## Sc3Hf5P8 (R-3m, #166)
HSE results
C33: 213.6 GPa
C44: 113.1 GPa
ν (Hill average): 0.237

## Ti2Sn3S6Se4 (P-1, #2), chlorine substitutional on sulfur (next to 1 Ti), 1 out of 12
HSE06+D3(BJ) results
remark: doubtful: it includes the strain energy of another functional's geometry
substitution energy: -0.9 eV

## WMo3S4Se4 (Pmm2), neutral Mo-on-Se antisite (next to 3 Mo), 24-atom cell
v2-sregTM results
total spin moment m_s of the cell: 2.04 μB
largest atomic spin magnetic moment: 1.768 μB

## Au5Al, (10-10)-oriented film, thickness ≈ 13 Å, indexed as {11-20} in the underlying hexagonal cell, Ag substituted for the outermost Au
HISS results
electronic density of states near the Fermi level (within about 0.2 eV): 0.303 states/eV per atom